First-principles data

Within MS2, Ti2AgAl (P4/mmm) is found to have a DOS near E_F (about ±0.2 eV) of 1.036 states/eV per atom and an avg. Fermi velocity v_F of 2.936 10⁵ m/s.